Calculated properties

r2SCAN molecular dynamics predicts that the recoil ejection of Si from the surface of 4H-SiC(000-1), with one H on each top C atom (kick along the outward normal to the Si atom, which has 4 Si-C bonds to the surface and lies 1.70 Å below the highest atom, 0.98 nm² cell at 0 K, one trajectory after a recoil of 17.81 eV) has a kinetic energy of the Si along the normal (at 4.98 fs) of 15.49 eV, a kinetic energy of the Si along the normal (at 10.49 fs) of 12.21 eV, a kinetic energy of the Si along the normal (at 15.54 fs) of 10.61 eV, a kinetic energy of the Si along the normal (at 22.23 fs) of 7.84 eV, a kinetic energy of the Si along the normal (at 30.23 fs) of 4.76 eV and a kinetic energy of the Si along the normal (at 39.55 fs) of 2.59 eV.